formula  space group  functional  energy of formation [eV per atom]  experiment
ScHfIrPd  F-43m  r²SCAN  -0.95  -
RaSr2P2  P-3m1  r2SCAN+rVV10  -1.23  -
KTlNiF6  P-31c  r2SCAN+U  -2.36  -
Al2GeBr8  C2/m  r2SCAN+rVV10  -1.05  -
KScNpCl6  C2/c  r2SCAN+U  -2.29  -
Ca2MnO3Cl  P4/nmm  r2SCAN+U+rVV10  -2.75  -
Cu6AuSi2  C2/m  r²SCAN  0.00  -
Cu5Ga  C2/m  r²SCAN  -0.07  -
RbF (rubidium fluoride)  Pm-3m  r²SCAN  -2.82  RbF (Fm-3m): formation enthalpy = -133 kcal/mol, or -2.88 eV/atom (298 K)
RaMoN3  C2/m  r²SCAN  -0.63  -
trigonal lithium hexafluorozirconate  -  r²SCAN  -3.69  -
CsAsSe3  P21  r2SCAN+rVV10  -0.62  -
C14H8AgN3O3  P-1  r2SCAN+rVV10  0.12  -
Li4(O2)3  Cc  r²SCAN  -1.14  -
InSe  C2/m  r2SCAN+rVV10  -0.62  InSe (rhombohedral, R3m): formation enthalpy = -118 kJ/mol (298 K)
SrIrAl5  P4/mmm  r²SCAN  -0.43  -
C18H20CuN6O14  P-1  r2SCAN+rVV10  -0.33  -
Sr3P2 (strontium phosphide)  I-42d  r2SCAN+rVV10  -1.27  Sr3P2 (phase not stated): formation enthalpy = -1.32 eV/atom (298 K)
Ca2N2S  C2/c  r²SCAN  -1.33  -
Ag7Zn2InSb2  Cmmm  r²SCAN  0.05  -
Au2S (gold(I) sulfide)  Pn-3m  r²SCAN  -0.11  -
Zr6PtP2  P-62m  r²SCAN  -1.01  -
LaMgFeSnO6  Pc  r2SCAN+U  -2.51  -
BaB2S4  R-3c  r2SCAN+rVV10  -1.13  -
SrGe2O3S2  P21/c  r²SCAN  -1.77  -
Ta2PdPt  Cmmm  r²SCAN  -0.49  -
Cs2RbBi  P63/mmc  r2SCAN+rVV10  -0.52  -
MgRhGe  I4/mmm  r²SCAN  -0.57  -
C9H6Cd2Cl3N7  P21  r2SCAN+rVV10  -0.17  -
Y8Ge5Te  I-4  r²SCAN  -1.05  -
HfZr3Bi4  Pmmn  r2SCAN+rVV10  -0.40  -
Cs2ZrW3O12  C2  r²SCAN  -2.64  -